Ta2C (space group R-3m) / DFT-r2SCAN / formation energy: -0.6 eV/atom [measured: Ta2C (P-3m1): formation enthalpy = -47.2 kcal/mol (298 K)]
Ba4Sr5Mn8TiO27 (space group R-3m) / DFT-HSE06 / computed band gap: 3.5 eV
BaSr2La2YTe6 (space group P-3m1) / r2SCAN+rVV10 / formation energy: -1.9 eV/atom
W2MoO9 (space group P-1) / r2SCAN+U / computed least direct gap: 2.51 eV
Sc2SnS4 (space group Pnma), (001) slab / DFT-r2SCAN / surface energy: 0.4 J/m2
TlBaHfTaO6 (space group F-43m) / DFT-r2SCAN / hole self-trapping energy: 0.01 eV / depth of the self-trapped hole's level: 1.29 eV
HgZn3O4 (space group Pmn21) / DFT-HSE06 / volume: 13 Å³/atom
ScBO (space group R-3m) / r2SCAN+rVV10 / volume: 11 Å³/atom